First-principles data

According to PBEsol+DMFT, VRh2Ga in I4/mmm has a largest persistent d-electron local moment in the paramagnet of 0.582 μB, a maximum instantaneous local moment of a d shell of 1.874 μB and a quasiparticle mass renormalization of 1.428. At the BEEF-vdW level, a neutral palladium vacancy defect in Fe1 Pd1 Pt6 in P4/mmm, No. 123 (supercell size: 32 atoms, reference: pure elements) (remark: doubtful: it includes the strain energy of another functional's geometry) shows a ΔE_f of 0.77 eV. At the PBEsol+D3(BJ) level, Ba2 Ga7 Mg1 in P-4m2, No. 115 shows a density of states N(E) averaged over approximately E_F ± 0.4 eV of 0.306 states/eV per atom. According to HSE06, Sb substituting for Si in Ni3Si in Pm-3m (1 in 8) has a density of states N(E) averaged over approximately E_F ± 0.4 eV of 0.302 states/eV per atom. At the MACE-MPA-0 (machine-learned potential) level, a phosphorus-on-sulfur substitution (site 1 of 2) in ordered ZnS0.5Te0.5 in R3m, No. 160 (site fraction 1/8) shows a ΔE_sub of 1.05 eV. According to HSE06, ZnSiAs2 in Ama2 (remark: doubtful: it includes the strain energy of another functional's geometry) has a heat of formation of -0.22 eV/atom. Experimentally, ZnSiAs2 (I-42d) has a formation enthalpy of -0.241 eV/atom. According to HSE06, an arsenic-on-oxygen substitution (site 4 of 4) in La2 O4 Zn1 in P-1, No. 2 (site fraction 1/16) has a calculated largest spacing between adjacent energy levels near the Fermi level of 1.587 eV, a calculated energy gap between occupied and unoccupied states of 1.587 eV, a total magnetization of the cell of 1 μB and a largest on-site spin moment of 0.389 μB. According to TM, Au substituting for Ni (site 2 of 2) in CoNi3Al4 in Pmmm (1 in 12) (remark: doubtful: the cells may be in different spin or electronic states, so their differences needn't come from the stated change) has a density of states N(E) averaged over approximately E_F ± 0.4 eV of 0.483 states/eV per atom and a total magnetization of the cell of 1.725 μB. At the r2SCAN level, a (0001)-oriented Mn1 Pt3 surface in P63/mmc, No. 194 (11.2 Å thick) (remark: doubtful) shows a spin polarization near the Fermi level of 5.94 %. According to r2SCAN, a zinc-on-copper substitution in Cu2 Mg1 Sc1 in P4/mmm, No. 123 (site fraction 1/16) has a ΔE_sub of -0.17 eV. At the LDA level, a (100)-oriented Be1 S2 Zn1 surface in Pna21, No. 33 (15.5 Å thick) shows a calculated bandgap energy of 3.01 eV. At the TASK level, Ga1 Ge1 S1 in C2/m, No. 12 shows a calculated bandgap energy of 0.84 eV.